Computed values

We ran r²SCAN on Hf3TiFe8 [R3m] and found that its states at Fermi level with spin-orbit coupling is 0.52 per eV per atom and its cohesive energy with spin-orbit coupling is 5.21 eV/atom.
We ran r²SCAN on the Ba-Au-Ga compound Ba5Au2Ga [No. 140] and found that its states at Fermi level with spin-orbit coupling is 0.85 per eV per atom.
We ran r²SCAN on the Sr-Zn-Sn compound SrZnSn [No. 194] and found that its states at Fermi level with spin-orbit coupling is 0.25 per eV per atom.
When NdIrSi3 (neodymium iridium silicide) [No. 107] is calculated with r²SCAN, the states at Fermi level with spin-orbit coupling is 0.27 per eV per atom.
We ran r²SCAN on the Mn-Pd-Pt-Al compound MnPdPtAl [No. 216] and found that its states at Fermi level with spin-orbit coupling is 0.35 per eV per atom.
When the Mg-Pd-Al-Sn compound Mg3PdAl3Sn2 [No. 189] is calculated with r²SCAN, the states at Fermi level with spin-orbit coupling is 0.18 per eV per atom.
When HfTi2InN (hafnium titanium indium nitride) [No. 123] is calculated with r²SCAN, the states at Fermi level with spin-orbit coupling is 0.49 per eV per atom.
When LaPt5Ga2 [Immm] is calculated with r²SCAN, the states at Fermi level with spin-orbit coupling is 0.42 per eV per atom.
We ran r2SCAN+rVV10 on ScGaTe2 [R-3m] and found that its states at Fermi level with spin-orbit coupling is 0.13 per eV per atom.
When K2UZr2S6 (potassium uranium zirconium sulfide) [No. 12] is calculated with r2SCAN+rVV10, the states at Fermi level with spin-orbit coupling is 0.38 per eV per atom.
When Ra2Os7O18 [P-1] is calculated with r²SCAN, the states at Fermi level with spin-orbit coupling is 0.34 per eV per atom.
When the Y-Hf-Al compound YHfAl [No. 129] is calculated with r²SCAN, the states at Fermi level with spin-orbit coupling is 0.85 per eV per atom and the cohesive energy with spin-orbit coupling is 4.83 eV/atom.
When Hf2AsPS2 [No. 44] is calculated with r²SCAN, the states at Fermi level with spin-orbit coupling is 0.14 per eV per atom.
We ran r2SCAN+rVV10 on GeIrS4 [C2/m] and found that its states at Fermi level with spin-orbit coupling is 0.81 per eV per atom.
When KZr2Te6 (potassium zirconium telluride) [No. 38] is calculated with r2SCAN+rVV10, the states at Fermi level with spin-orbit coupling is 0.14 per eV per atom.
We ran r²SCAN on Y4NiPt3 [Pm] and found that its states at Fermi level with spin-orbit coupling is 0.61 per eV per atom and its cohesive energy with spin-orbit coupling is 5.63 eV/atom.
When La6SbAs2Te3 [No. 12] is calculated with r2SCAN+rVV10, the states at Fermi level with spin-orbit coupling is 0.42 per eV per atom.
We ran r2SCAN+rVV10 on Sn2SbTe [I41/amd] and found that its states at Fermi level with spin-orbit coupling is 0.37 per eV per atom.
We ran r²SCAN on the Hf-Pt-Zn compound HfPtZn11 [No. 12] and found that its states at Fermi level with spin-orbit coupling is 0.27 per eV per atom and its cohesive energy with spin-orbit coupling is 2.31 eV/atom.
When the Sc-Ir-Bi compound ScIrBi [No. 216] is calculated with r²SCAN, the states at Fermi level with spin-orbit coupling is 0.81 per eV per atom.
When TlAmS2 (thallium americium sulfide) [No. 166] is calculated with r2SCAN+rVV10, the states at Fermi level with spin-orbit coupling is 0.49 per eV per atom.
We ran r2SCAN+U on Ni2MnPtO8 (nickel manganese platinum oxide) [No. 10] and found that its states at Fermi level with spin-orbit coupling is 0.29 per eV per atom.
We ran r²SCAN on FeMnOTe [No. 11] and found that its states at Fermi level with spin-orbit coupling is 0.27 per eV per atom.
We ran r²SCAN on the Zr-Rh-Au-Zn compound Zr3RhAu2Zn3 [No. 189] and found that its states at Fermi level with spin-orbit coupling is 0.53 per eV per atom.
When Zr4Ir7Ge6 (zirconium iridium germanide) [No. 229] is calculated with r²SCAN, the states at Fermi level with spin-orbit coupling is 0.22 per eV per atom.
We ran r²SCAN on the Hf-Cu-Sn compound Hf5CuSn3 [No. 193] and found that its states at Fermi level with spin-orbit coupling is 0.76 per eV per atom.
We ran r²SCAN on Ca5Pu3N8 (calcium plutonium nitride) [No. 166] and found that its states at Fermi level with spin-orbit coupling is 0.21 per eV per atom.
We ran r²SCAN on the Ru-Pt compound RuPt3 [No. 123] and found that its states at Fermi level with spin-orbit coupling is 1.19 per eV per atom and its cohesive energy with spin-orbit coupling is 5.40 eV/atom.
We ran r²SCAN on the La-Sc-Ta-Ir compound LaScTaIr2 [No. 119] and found that its states at Fermi level with spin-orbit coupling is 0.81 per eV per atom and its cohesive energy with spin-orbit coupling is 6.41 eV/atom.
When RhTe5 (rhodium telluride) [No. 65] is calculated with r2SCAN+rVV10, the states at Fermi level with spin-orbit coupling is 0.38 per eV per atom.
We ran r2SCAN+rVV10 on Ca3Ag2Zn2Sb4 [P-3m1] and found that its states at Fermi level with spin-orbit coupling is 0.07 per eV per atom.
When MgAu8Al2 [C2/m] is calculated with r²SCAN, the states at Fermi level with spin-orbit coupling is 0.22 per eV per atom.